DFT results

We ran r2SCAN meta-GGA on nitrogen substituting for oxygen in amorphous InGaZnO4 (EF at the CB minimum, chemical potentials set to half the N2 and O2 energies, oxygen site previously 1.89 Å from Ga, 1.95 Å from Zn and 2.12 Å from In) (remark: a learned potential made the glass; not checked against measurements, and a related check on crystals missed; one site in one model) and found that its energy required to form the defect in charge state -1 is 4.10 eV. When an O atom (bonded to 2 In, 1 Ga and 1 Zn at 1.88 to 2.27 Å) in amorphous 3:2:1 indium-gallium-zinc oxide (sample 2, generated by quenching, no defect introduced) is calculated with r2SCAN with semicore states (remark: such values missed their lab check; a learned potential made the glass), the nuclear quadrupole coupling constant C_Q of ¹⁷O is 4.60 MHz.